smithsonite (zinc carbonate), V_O by DD-RSH-CAM → double acceptor level (2-/-) above Ev 7.37 eV, double acceptor level (2-/-) below Ec 0.83 eV
Sr7GeN6(101) slab (Pbcn, no. 60), Sr termination above Sr and SrN, from the bulk band edges by HSE → E_vac − E_VBM 2.55 eV
Ba2CaIn2P4 (C2/m), (010) surface, ending in Ba2CaIn2P4 over Ba2CaIn2P4 by r2SCAN+rVV10 → displacement of surface calcium atoms away from the middle of the slab -0.26 Å, displacement of surface barium atoms away from the middle of the slab -0.07 Å, displacement of surface indium atoms away from the middle of the slab 0.64 Å
zirconium ruthenium carbide (ZrRu3C) (Pm-3m, no. 221), (100) facet, ZrRu termination above Ru2C and, on the other side, Ru2C termination above ZrRu by r²SCAN → mean surface excess energy per unit area 2.58 J m-2, mean surface stress (fxx + fyy)/2 (tension positive) 2.9 N/m
Cu2CdSiSe3S (Pmn21, no. 31), randomly substituted solid solution by HSE → calculated band gap in the presence of spin-orbit coupling 1.74 eV, calculated band gap bowing parameter 0.02 eV
4H-silicon carbide (P63mc, no. 186), Be_Si-P_Si complex by HSE → acceptor level (-/0) above Ev 0.71 eV, acceptor level (-/0) below Ec 2.43 eV
sodium phosphide (NaP15) (P-1, no. 2), (1-10) facet, a half-occupied layer of P termination above 2 P, 2 P, P, a half-occupied layer of P and 2 P by r2SCAN+rVV10 → calculated electronic band gap of the surface 1.29 eV
InSbS (Cm), (010) surface, ending in InSbS over InSbS by r2SCAN+rVV10 → displacement of surface indium atoms away from the middle of the slab -0.41 Å, displacement of surface sulfur atoms away from the middle of the slab -0.04 Å